Computed values

| crystal | system | functional | remark | transition state energy ETS (referenced to the free gas and pristine glass) [eV] | ΔE‡ relative to the molecule's lowest minimum beside the bond [eV] |
|---|---|---|---|---|---|
| amorphous SiC:H dielectric whose H atomic fraction is 42% (represented by Si40C44H60) | reaction Si-H + HF → Si-F + H2 of one molecule with one Si-H bond, one typical 1.51 Å Si–H bond, bonded neighbours: 1 H and 3 C for the target Si, 1 Si for the outgoing H | rev-vdW-DF2 on r2SCAN+rVV10 geometries | barely checked against measurements; the glass is a bond-switching model; probably about 0.2 eV too low, to judge by coupled cluster on molecules | 1.22 | 1.52 |